First-principles data

MoWFe6Si4 (space group I4/mmm) was studied in AM05 (remark: doubtful: it includes the strain energy of another functional's geometry), where its energy of mixing from WFe3Si2 and MoFe3Si2 in the P4/mmm structure equals -0.430 meV/atom.